| Crystal | Space group | Functional | Remark | Result | expt. |
|---|---|---|---|---|---|
| AlB2-type WB2 | P6/mmm, No. 191 | rSCAN | - | density of states within about 0.4 eV of the Fermi level 0.437 states/eV per atom | - |
| CoAs | Cmc21 | PBEsol | - | density 8.409 g/cm³; mean distance to the nearest neighbour 2.306 Å; lattice constant a 10.53 Å; lattice constant b 6.063 Å; lattice constant c 4.967 Å; mean distance from the Co site to its 8 nearest neighbours 2.410 Å | CoAs (orthorhombic, Pnma): density = 8.22 g/cm³ (298 K) |
| rhombohedral Ti3VWC5 | R3m, No. 160 | PET-OMAD-S (machine-learned potential) | - | volume 9.7 Å³/atom | - |
| wurtzite HgTe | - | PBEsol0 | doubtful: the k-mesh, or the interpolation on it, may be too coarse | computed smallest direct gap 0.617 eV | HgTe (F-43m): band gap = 0.0 eV (300 K) |